## orthorhombic FeTl3I5 in Pmma
r2SCAN+U+rVV10 results
shear modulus: 9 GPa
Young's modulus: 23 GPa